Simulation summary

4H-silicon carbide, Cl_{C}–Ga_{Si} pair, 4H polytype, charge -1, spin 1/2, on the hexagonal site of C and the hexagonal site of Si, about C1 symmetry, nucleus: Si with 3 C at 1.83 to 1.84 Å, 1 Cl at 2.45 Å and 3 Si at 2.63 to 2.64 Å, with the most spin
functional: PBEsol on HSE06 geometries
remark: the isotropic part lacks core polarization
Fermi-contact hyperfine coupling a for silicon-29: -77.0 MHz
²⁹Si anisotropic hyperfine parameter b (with A∥ = a + 2b): -33.5 MHz